Al$_{3}$PAsSb (P3m1); r2SCAN; unit-cell edge length a: 4.080 Å; length of lattice vector c: 10.04 Å; mass density: 3.542 g/cm³; nearest-neighbor distance averaged over all atoms: 2.454 Å; shortest P–neighbor distance in the first coordination shell: 2.370 Å; longest P–neighbour distance in the first coordination sphere: 2.457 Å
Cr-W compound Cr$_{3}$W$_{5}$ (Im$\bar{3}$m); r2SCAN+rVV10; enthalpy of formation: 0.1 eV/atom
BiSbAlS4Br (Cm), -0.8% biaxial strain in the (001) plane; HSE06+D3(BJ); calculated minimum direct band gap: 2.223 eV; total energy per atom referenced to zero strain: 0.923 meV per atom; ⟨σ$_{∥}$⟩ (tension positive): -0.861 GPa
SrBaSTe (R3m); PBEsol; static relative permittivity: 13